compound; space group; method; remark; excess enthalpy over a mechanical mixture of Cmcm CuBiSF2 and Cmcm CuSbSF2 [meV/atom]
Cu2BiSbS2F4; Amm2; N12-SX; doubtful: it includes the strain energy of another functional's geometry; 5.698